First-principles data

gallium(III) selenide (space group C2/m) | HSE06 hybrid DFT | magnetic moment: 0.00 μB/atom
Li3AlF6 (space group Fm-3m) | r²SCAN+rVV10 (remark: without LO-TO splitting) | highest phonon wavenumber at q = 0 (without LO–TO splitting): 659 1/cm
Br₃Cl₂O₄Y (space group P1̄) | r²SCAN+rVV10 | formation energy per atom: -0.84 eV/atom
double perovskite AlCa₂NbO₆ | r2SCAN meta-GGA | calculated electronic band gap: 4.03 eV
Pd₂RbSe₃ (space group R3̄m) | PBEsol, on the structure from r²SCAN+rVV10, of the electrons alone | refractive index n (PBEsol): 3.460 | Δn (PBEsol): 1.542
AuTaS2 (space group P-6m2) | r2SCAN meta-GGA | volume per atom: 18.6 Å³/atom
B₂BiO₆Y (space group R32) | r2SCAN meta-GGA | density ρ: 5.51 g/cm³ | formation energy ΔE_cp relative to the most competing phases: 54 meV/atom | atomization energy per atom: 6.21 eV/atom
PdRb₂Te₂ (space group Immm) | r²SCAN+rVV10 | static dielectric constant ε_0: 9.4